Computed values

We ran DFT (r2SCAN) on Ga4Zn3Mg2 (Fmmm, no. 69) and found that its unscreened plasma frequency is 7.76 eV, its Fermi-surface rms average of v_F is 11.3 ×10⁵ m/s, its resistivity–mean free path product (ρλ) is 9.74 ×10⁻¹⁶ Ω m², its min. plasma freq. is 6.74 eV, its plasma frequency along the direction where it is highest is 8.59 eV and its best-axis ρλ is 8.44 ×10⁻¹⁶ Ω m². When C13H9N3O2 (P21) is calculated with r²SCAN+rVV10, the C 2p electron count per atom (filled states) is 2.8, the normalized first moment of the occupied C 2p projected density of states about the VBM is -5.13 eV, the H 1s electron count per atom (filled states) is 0.7, the normalized first moment of the occupied H 1s projected density of states about the VBM is -6.18 eV, the O 2p electron count per atom (filled states) is 4.3 and the normalized first moment of the occupied O 2p projected density of states about the VBM is -4.21 eV. We ran hybrid DFT (HSE06) on Ca2LiAtO6 (R-3, no. 148) and found that its computed direct gap E_g^dir is 3.32 eV, its computed E_gap with SO coupling is 3.16 eV and its computed SOC-corrected minimum direct gap is 3.36 eV. We ran DFT (r2SCAN) on MnTa4Ge (P4/mcc, no. 124) and found that its size of the spin moment per manganese atom with spin-orbit interaction included is 1.96 Bohr magnetons. We ran DFT (r2SCAN) on Hf3Pt4Bi4 (I-42m) and found that its Hf 5d electron count per atom (filled states) is 2.9, its normalized first moment of the occupied Hf 5d projected density of states about the VBM is -2.70 eV, its Pt 5d electron count per atom (filled states) is 8.9, its normalized first moment of the occupied Pt 5d projected density of states about the VBM is -3.88 eV, its Bi 6s electron count per atom (filled states) is 1.7 and its normalized first moment of the occupied Bi 6s projected density of states about the VBM is -11.36 eV. When Sn3ZnRu2Mg3 (P-62m, no. 189) is calculated with DFT (r2SCAN), the unscreened plasma frequency is 3.65 eV, the Fermi-surface rms average of v_F is 5.66 ×10⁵ m/s, the resistivity–mean free path product (ρλ) is 22.5 ×10⁻¹⁶ Ω m², the min. plasma freq. is 3.35 eV, the plasma frequency along the direction where it is highest is 4.17 eV and the best-axis ρλ is 18.5 ×10⁻¹⁶ Ω m². We ran DFT (r2SCAN) on Pd4NbMg (C2/m, no. 12) and found that its Nb 4d electron count per atom (filled states) is 4.0, its centroid of the occupied Nb 4d PDOS (E_F = 0) is -2.57 eV, its Pd 4d electron count per atom (filled states) is 9.4 and its centroid of the occupied Pd 4d PDOS (E_F = 0) is -3.02 eV. When GaNi4Y (Cmmm, no. 65) is calculated with DFT (r2SCAN), the enthalpy of formation is -0.47 eV atom⁻¹.